[r²SCAN on HSE06 geometries] zinc-blende silicon carbide, Be atom occupying a Si lattice site (Be_Si), 3C polytype, charge 0, spin 1, about C2v symmetry, nucleus: C with 4 Si at 1.89 to 1.90 Å, 3.0 Å from the atom with the most spin, mean of 4 alike (remark: in a test radical the isotropic part was over 25% off the all-electron value): A_iso(¹³C) = 6.11 MHz, b(¹³C) (where A∥ = a + 2b) = 2.73 MHz
[HSE06 hybrid DFT] diamond (carbon), substitutional Pd atom (Pd_C), charge +1, spin 1/2, about C3v symmetry, nucleus: C with 4 C at 1.52 to 1.55 Å, 2.25 Å from the atom with the most spin, mean of 3 alike: A_iso(¹³C) = 37.6 MHz, b(¹³C) (where A∥ = a + 2b) = 4.29 MHz, local spin population from Voronoi analysis = 0.035 electrons, spin-up minus spin-down s occupation in the atom's PAW sphere = 0.005 electrons, p contribution to the site's PAW-sphere spin magnetisation = 0.020 electrons